{"formula": "isolated Be⁰–Cd⁰ atom pair", "case": "in the lowest electronic state located", "xc": "scalar-relativistic r2SCAN", "energy spacing of the two most stable electronic configurations identified at an interatomic distance of 0.7 Å [eV]": 0.08, "energy spacing of the two most stable electronic configurations identified at an interatomic distance of 0.8 Å [eV]": 0.42, "energy spacing of the two most stable electronic configurations identified at an interatomic distance of 0.9 Å [eV]": 0.55, "energy spacing of the two most stable electronic configurations identified at an interatomic distance of 1 Å [eV]": 0.59, "energy spacing of the two most stable electronic configurations identified at an interatomic distance of 1.1 Å [eV]": 0.63, "energy spacing of the two most stable electronic configurations identified at an interatomic distance of 1.2 Å [eV]": 0.68}
{"formula": "monoclinic (P21/c) HfO2 with Sc on 3.12% of cation sites and F on 1.56% of anion sites", "case": "relaxed lattice parameters and positions (zero stress), one Hf31ScO63F SQS, no configurational averaging", "xc": "r2SCAN meta-GGA", "remark": "not checked against measurements", "relative energy (polar Pca2_1 phase = 0) [meV per formula unit]": -60.6}
{"formula": "BCl3 on mono-H-terminated Ge(100)-(2×1), both dimer atoms carrying one H each", "case": "adsorbed without dissociation, 0.78/nm²", "xc": "HSE06-D3//r2SCAN+rVV10", "remark": "not checked against measurements", "E_slab+ads − E_slab − E_ads,free [eV]": -0.42}
{"formula": "rutile titania", "case": "substitutional copper impurity at the titanium site, charge +2, spin 5/2, about C1 symmetry, nucleus: Cu with 6 O at 1.95 to 1.97 Å, part of the defect and with the most spin", "xc": "DD-PBE0 on HSE06 geometries", "remark": "transition-metal guests' couplings missed their lab check; a lower, rearranged state exists; much of the isotropic part may be the PAW potential's error; the orbital term is left out, and may be large", "⁶³Cu isotropic hyperfine constant [MHz]": -125}
{"formula": "ligand-exchange pathway from ScCl3 + SiH2Cl2 to ScHCl2 + SiHCl3 in the gas phase", "xc": "transition-state theory with Eckart tunneling on CCSD(T)//ωB97X-D3(BJ)", "remark": "not checked against measurements; in ωB97M-V at 300 °C it's limited by the products' separation, so only an upper bound; its basis overbinds saddles with such heavy atoms, so the barrier is probably too low", "log10 k at 100 °C (high-pressure limit, k in cm³ molecule⁻¹ s⁻¹)": -27.7, "log10 k at 200 °C (high-pressure limit, k in cm³ molecule⁻¹ s⁻¹)": -23.6, "log10 k at 300 °C (high-pressure limit, k in cm³ molecule⁻¹ s⁻¹)": -21.0, "log10 k at 400 °C (high-pressure limit, k in cm³ molecule⁻¹ s⁻¹)": -19.2}
{"formula": "gallium(III) nitride (GaN)", "sg": "P63mc, no. 186", "case": "ordered alloy with Sc substituting for 1 of 6 Ga atoms, B4 parent lattice, cell formula Ga5ScN6, cell symmetry P31m, total charge 0, tensile axis [0001], uniaxial stress conditions", "xc": "r2SCAN meta-GGA", "tensile Cauchy stress σ at a strain of 1% [GPa]": 2.71, "tensile Cauchy stress σ at a strain of 2.5% [GPa]": 6.79, "tensile Cauchy stress σ at a strain of 5% [GPa]": 13.5, "tensile Cauchy stress σ at a strain of 7.5% [GPa]": 19.9, "tensile Cauchy stress σ at a strain of 10% [GPa]": 25.4, "tensile Cauchy stress σ at a strain of 12.5% [GPa]": 29.0}
{"formula": "polar orthorhombic (Pca21) Hf0.5Zr0.5O2 with Ti on 9.38% of the cation sites", "case": "stress-free, one quasi-random Zr15Hf14Ti3O64 cell, uniform polarization reversal with the polar and spacer layers swapping roles", "xc": "r2SCAN+rVV10", "remark": "not checked against measurements; another path to the same state is lower", "energy barrier to polarisation reversal, ΔE_b [meV per formula unit]": 63.2}
{"formula": "orthorhombic platinum silicide (PtSi)", "sg": "Pnma, no. 62", "case": "platinum atoms randomly occupying silicon lattice sites, 12% of Si sites, equivalent to 6.0 per 100 total lattice sites", "xc": "DFT (PBEsol)", "remark": "the perfect host distorts too; part may come from the host's own distortion; a cell changed shape, which a film might not allow", "atomic RMSD from ideal lattice sites [Å]": 0.22, "largest principal strain against the perfect crystal at equal volume (in any cell, uncertain by up to 2 points) [%]": 4.9}
{"formula": "the reaction CH* → C* + H* on Al/Ir-terminated IrAl(110)", "xc": "harmonic transition-state theory on rev-vdW-DF2", "remark": "this method missed its lab check on barriers; the surface itself rearranges", "base-10 logarithm of the forward reaction rate constant in s⁻¹ at 200 °C": -0.3, "base-10 logarithm of the forward reaction rate constant in s⁻¹ at 300 °C": 2.0, "base-10 logarithm of the forward reaction rate constant in s⁻¹ at 400 °C": 3.6, "log₁₀(k_−1/s⁻¹), reverse step, per site with θ = 1 for each reacting adsorbate, T = 300 °C": 4.2}
{"formula": "Ta_W defect in freestanding single-layer 2H-WSe2 at +2% biaxial strain", "xc": "r2SCAN+rVV10", "ground-state charge for electron chemical potential at midgap [e]": -1}
{"formula": "a 5-layer stack of WS2 in AbA CaC AbA BcB CaC stacking", "case": "sites lettered from the bottom, anions in capitals", "xc": "optB86b-vdW", "remark": "not checked against measurements", "lattice parameter fixed to that of the isolated monolayer [Å]": 3.168, "binding energy per interface between layers [meV/Å^2]": 25.10, "electrostatic potential offset between vacuum plateaus (top minus bottom) [mV]": -115.3, "out-of-plane 2D polarization (positive upward) [pC/m]": -1.021}
{"formula": "amorphous In-Ga-Zn oxide (In:Ga:Zn = 1:1:2)", "case": "O atom (bonded to 1 In, 1 Ga and 1 Zn; 3.10 Å from the defect) at an O vacancy (charge +2; the missing O was bonded to 2 In and 2 Zn; nearest metals In at 2.0 Å, Zn at 2.4 Å, In at 2.5 Å, Zn at 3.2 Å and Zn at 3.3 Å)", "xc": "LAK on r2SCAN geometries", "remark": "such values missed their lab check; a learned potential made the glass; includes a lasting rearrangement of the glass", "C_Q(¹⁷O) [MHz]": 4.50}
{"formula": "antipolar o-Hf0.5Zr0.5O2 (Pbca) with Ge substituted at 6.25% of the cation sites", "case": "ε_xx = ε_yy = +2% referred to the polar phase's (111) plane, this phase's own lowest-energy orientation, one SQS realization, Hf15Zr15Ge2O64", "xc": "HSE06 on r2SCAN+rVV10 geometries", "remark": "not checked against measurements", "energy relative to the polar orthorhombic Pca2_1 film [meV per formula unit]": 49.4}
{"formula": "the gas-phase dissociation CHF2CHF⁺ → CHF2⁺ + CHF", "case": "parent molecule: 1,2,2-trifluoroethyl radical", "xc": "ωB97M-V//ωB97X-D3(BJ)", "remark": "not checked against measurements", "0 K dissociation energy [eV]": 3.14}
{"formula": "bond-breaking step that turns adsorbed SiFI into adsorbed SiF plus iodine adatom on Co/Si-terminated CoSi(100)", "xc": "RPBE//rev-vdW-DF2", "remark": "not checked against measurements", "reaction energy relative to isolated adsorbed species, without coadsorbate interactions [eV]": 0.19}
{"formula": "V_O + H near the interface of a-HfO2 on a-In2O3", "case": "d_int = 1.3 Å (in a-In2O3, from interface #1)", "xc": "r2SCAN meta-GGA", "remark": "one site in one model; shallow levels aren't counted; the passivant doesn't stay bonded at the defect; its depth differs with its charge", "charge state stable throughout the band gap of amorphous In2O3 [e]": 3}
{"formula": "3C-silicon carbide", "case": "aluminum interstitial defect, +3 charge state, excluding phonon scattering by free carriers", "xc": "HSE06 (partly with r2SCAN force constants) + T-matrix and Boltzmann transport", "remark": "the same calculation in r2SCAN missed its lab check on dopants that give free carriers; the defect's scattering is probably a little low; may not be converged in the phonon mesh", "phononic thermal conductivity at 300 K with 1 × 10¹⁷ defects per cubic centimeter [W/m·K]": 540, "lattice thermal conductivity at 300 K for a defect concentration of 1 × 10¹⁸ cm⁻³ [W/m·K]": 531, "k_L (300 K, defect conc. 1e19 cm⁻³) [W/m·K]": 467, "lattice thermal conductivity at 300 K for a defect concentration of 1 × 10²⁰ cm⁻³ [W/m·K]": 297, "300 K lattice thermal conductivity at a defect density of 1E21 cm-3 [W/m·K]": 141}
{"formula": "amorphous SiO2 on an amorphous InGaZnO4 substrate (structural model 2)", "case": "O atom (bonded to 2 Si at 1.63 to 1.64 Å with an angle of 116°; 2.7 Å into the amorphous SiO2 from the interface) in a stack", "xc": "HSE06 hybrid DFT", "remark": "one small model of the interface", "ground-state O partial charge from intrinsic atomic orbitals [e]": -0.92}
{"formula": "a-Al2O3 with a surface OH coverage of 7.2 per nm²", "case": "reaction C3H9OSi* + H2 → C3H10OSi + H* at a full inhibitor layer of (diethylamino)trimethylsilane (bound by SiMe3(NEt2) + H* → SiC3H9* + C4H11N; 2.7 per nm²), 1.11 nm² supercell, gas pressure 10 Pa", "xc": "transition-state theory on r2SCAN+rVV10", "remark": "this method missed its lab check on layers' densities and losses; one patch of a glass that a learned potential made; the slab has a lower form", "Arrhenius parameter E_a for the rate constant from the adsorbed state at 250 °C [eV]": 1.62, "log₁₀ of the Arrhenius prefactor for the surface reaction starting from the adsorbed state, in s⁻¹, at 250 °C": 10.2, "log10(k/s⁻¹) from the adsorbed state at 250 °C": -5.4, "lg(k_rev/s⁻¹), T = 250 °C": 8.1, "Arrhenius activation energy for desorption of the gaseous product at 250 °C [eV]": 1.15, "log10 of the prefactor of desorption of the gaseous product in s⁻¹ at 250 °C": 18.4}
{"formula": "N on O's site in amorphous In-Zn oxide (In:Zn = 5:1)", "case": "at an O site originally bonded to Zn at 2.07 Å, In at 2.16 Å, In at 2.19 Å, In at 2.33 Å, Fermi level at the conduction band minimum, against ½N2 and ½O2", "xc": "r2SCAN meta-GGA", "remark": "a learned potential made the glass; not checked against measurements, and a related check on crystals missed; one site in one model", "formation energy in charge state -1 [eV]": 4.41}
{"formula": "gas-phase reaction [Al(tBu)3]2 → 2 Al(tBu)3", "xc": "r2SCAN-D4//PBE0-D3(BJ)", "remark": "the dimer is a loose pair", "dissociation enthalpy ΔH at 298 K [kJ mol⁻¹]": 43.0}
{"formula": "orthorhombic Ni2TaTe2", "sg": "Pnma, no. 62", "case": "r2SCAN-relaxed structure, b < a < c", "xc": "r2SCAN + spin-orbit coupling", "remark": "without dispersion, so weakly bound layers or chains may lie too far apart", "v_F (Fermi-surface average) [×10⁵ m/s]": 3.64}
{"formula": "oxygen vacancy occupied by one hydrogen atom in amorphous InGaZnO4 (quench rate 3 K/ps)", "case": "mean across sites", "xc": "r2SCAN + transition-state theory", "remark": "a learned potential made the glass; not checked against measurements; in r2SCAN it would probably ionise first at some sites", "log10 of the jump rate in Hz at 100 °C, lowest-barrier H hop between metal neighbours, charge state +1": -9.1, "log10 of the jump rate in Hz at 250 °C, lowest-barrier H hop between metal neighbours, charge state +1": -2.6, "log10 of the jump rate in Hz at 400 °C, lowest-barrier H hop between metal neighbours, charge state +1": 1.0}
{"formula": "the reaction CCHCHCHC* → CHCHCHC* + C* on Si-terminated ZrSi2(021) (axes c < a < b)", "xc": "optB88-vdW//rev-vdW-DF2", "remark": "not checked against measurements", "reaction energy relative to isolated adsorbed species, without coadsorbate interactions [eV]": -0.53}